First-principles data

[PET-OMat-S (machine-learned potential)] Zr2Si in I4/mcm, Bi substituting for Si, 1 in 8: substitution energy E_sub = 1.99 eV
[DFT-LDA] Co2La9Sn3 in P-3m1, neutral vacancy on the La sublattice (14-fold site), 28-atom cell: DOS within ~0.4 eV of EF = 0.871 states/eV per atom
[r2SCAN meta-GGA] (1 1 0) MnNbRuTi surface in P4mm, 6.4 Å film (remark: doubtful): avg. NN distance rNN = 2.609 Å, slab thickness between the outermost nuclei = 4.600 Å, shortest nearest-neighbor distance = 2.550 Å
[r2SCAN+rVV10] pentatantalum trisilicide (Ta5Si3) in Fmmm, Si-site Zn (9-fold site), 1 in 12: DOS within ~0.4 eV of EF = 0.279 states/eV per atom
[PBEsol+D3(BJ)] H2ILiSe in Pmma, neutral Li interstitial, 40-atom cell: computed widest DOS gap near the Fermi level EF = 2.325 eV, computed HOMO-LUMO energy gap ΔEHL = 0.380 eV
[DFT (PBEsol)] Al3Ga4N5P2 in Cm, neutral vacancy on the Ga sublattice (site 2 of 4), 28-atom cell (remark: doubtful: the moment doesn't fit the electron count, so bands are partly filled on this k-mesh): M_tot per cell = 1.874 μB, maximum local spin moment = 0.404 μB
[r2SCAN meta-GGA] Y6UO12 in R-3, S substituting for O (4-fold site), 1 in 24 (remark: doubtful: it includes the strain energy of another functional's geometry): substitution energy E_sub = 4.30 eV
[SOGGA] Hf3Co2Au3 in P-62m: DOS within ~0.4 eV of EF = 0.649 states/eV per atom
[r2SCAN meta-GGA] Ca2CoNiN2 in P42/mnm, C substituting for N, 1 in 8: substitution energy E_sub = 1.99 eV
[DFT (PBEsol)] AlPd2 in Pnma, Pd-site Fe (site 2 of 2), 1 in 16: DOS within ~0.4 eV of EF = 0.440 states/eV per atom, spin polarization ratio near the Fermi energy = -20.48 %, M_tot per cell = 2.907 μB, maximum local spin moment = 2.640 μB
[SOGGA] (10-11) Cr2Mn3V4 surface in P-3m1, 12.6 Å film: computed band gap = 0.00 eV
[r2SCAN meta-GGA] Cd2O6SbY in R3, neutral vacancy on the Sb sublattice, 40-atom cell: average outward displacement of the defect's nearest neighbors = 0.266 Å, maximum host-atom displacement = 0.559 Å
[HSE06 hybrid DFT] (0 1 0) double perovskite calcium magnesium tungstate surface, 11.1 Å film: VBM depth below vacuum = 6.53 eV
[r2SCAN meta-GGA] Al2IrO6 in P42/mnm: DOS within ~0.4 eV of EF = 0.387 states/eV per atom
[DFT (PBEsol)] CCr4N3Nb4 in Amm2, neutral C interstitial, 24-atom cell, from the pure elements: formation enthalpy = 0.82 eV
[DFT (PBEsol)] TiSi2-type Al2Ru, Al-site Na, 6.25% Na: computed HOMO-LUMO energy gap ΔEHL = 0.000 eV